Calculated properties

TaC in Fm$\bar{3}$m, free-standing wire, 0.43 nm across and running along [111],, 10 atoms per repeat, as Ta5C5
functional: r2SCAN
remark: partly reconstructed from the ideal cut; magnetic here, unlike the bulk, perhaps spuriously; another spin state competes; a lower magnetic state may have been missed
largest local magnetic moment on any atom: 0.08 μB
lowest site magnetic moment (largest moment taken as positive): -0.08 μB
net total of the atom-resolved magnetic moments (10-atom cell): 0.00 μB

Rh in Fm$\bar{3}$m, cleavage fracture on a (111) plane decorated with Cu_Rh substitutional defects, 4.0 Cu per nm² or 1 per 4 primitive cells of the plane, neutral cell, cut between atomic planes 2.19 Å apart
functional: r2SCAN
remark: r2SCAN probably overstates the clean faces' magnetism
largest magnetic moment on any atom after rigid separation by 0.65 Å: 0.38 μB
largest magnetic moment on any atom after rigid separation by 0.9 Å: 0.54 μB
largest magnetic moment on any atom after rigid separation by 1.4 Å: 0.70 μB
largest magnetic moment on any atom after rigid separation by 2.2 Å: 0.79 μB
maximum atomic moment m$_{max}$ in the large-separation limit of rigid cleavage: 0.79 μB

Al3Ti in I4/mmm, free-standing 1.83 nm thick (112) film, D022 structure, 8 atomic layers
functional: PBEsol on rescaled r2SCAN geometries
remark: functionals differ widely on its moments
largest local magnetic moment on any atom: 0.00 μB

Ru in P6$_3$/mmc, self-supporting film (orientation (11$\bar{2}$0), thickness 0.68 nm), 5 atomic layers, with 5 N atoms/nm² adsorbed in an ordered layer on the top face
functional: RPBE on rescaled r2SCAN geometries
remark: functionals differ widely on its moments
largest local magnetic moment on any atom: 0.43 μB
lowest site magnetic moment (largest moment taken as positive): -0.04 μB
net total of the atom-resolved magnetic moments (11-atom cell): 0.80 μB

Co in Fm$\bar{3}$m, free-standing wire, 0.83 nm across and running along [111],, 31 atoms per repeat
functional: RPBE on rescaled PBEsol geometries
remark: a lower magnetic state may have been missed
largest local magnetic moment on any atom: 1.89 μB
lowest site magnetic moment (largest moment taken as positive): 1.70 μB
net total of the atom-resolved magnetic moments (31-atom cell): 55.75 μB

P in Cmce, cleavage on the (001) plane, black-phosphorus-type structure, axes a < c < b, cut between atomic planes 0.76 Å apart
functional: r2SCAN+rVV10
largest magnetic moment on any atom after rigid separation by 1.9 Å: 0.10 μB
largest magnetic moment on any atom after rigid separation by 2.6 Å: 0.16 μB
largest magnetic moment on any atom after rigid separation by 3.6 Å: 0.17 μB
maximum atomic moment m$_{max}$ in the large-separation limit of rigid cleavage: 0.18 μB

Al$_3$Ir in P6$_3$/mmc, self-supporting film (orientation (0001), thickness 3.1 nm), 24 atomic layers, both faces Al-terminated and cut 1.32 Å above the next Al/Ir layer
functional: RPBE on rescaled r2SCAN geometries
largest local magnetic moment on any atom: 0.13 μB
lowest site magnetic moment (largest moment taken as positive): 0.00 μB
net total of the atom-resolved magnetic moments (32-atom cell): 0.50 μB

OsAl in Pm$\bar{3}$m, free-standing wire, 0.81 nm across and running along [111],, 20 atoms per repeat, as Al10Os10
functional: PBEsol on rescaled r2SCAN geometries
remark: partly reconstructed from the ideal cut; functionals differ widely on its moments
largest local magnetic moment on any atom: 0.19 μB
lowest site magnetic moment (largest moment taken as positive): -0.02 μB
net total of the atom-resolved magnetic moments (20-atom cell): 0.30 μB